Simulation summary

crystal & space group & functional & formation energy from the elements [eV/atom] \\
\hline
SrMgAg$_2$AlIn & C2/m & PET-MAD-S 1.6 (machine-learned potential) & -0.29 \\